## reaction CuI* + H* → Cu* + HI* on Al/Cu-terminated η2-CuAl(001) (axes b < c < a)
r²SCAN+rVV10//rev-vdW-DF2 results
remark: the same calculation in rev-vdW-DF2 missed its lab check; no saddle, and the path may rise further
energy of the highest point on the proposed path relative to the reactants adsorbed separately: 2.34 eV

## the reaction PtF6* + Zn* → PtF5* + ZnF* on Pt(111)
rev-vdW-DF2 results
remark: this method missed its lab check; a lower minimum lies just before the saddle; no saddle was found on the path; the top lies below the separated reactants or products
energy of the highest point on the proposed path relative to the reactants adsorbed separately: -0.28 eV